Formula & Space group & Functional & Specific surface energy [J/m^2] \\
\hline
Mn3GaN(310) surface & Pm-3m & r2SCAN & 1.34 \\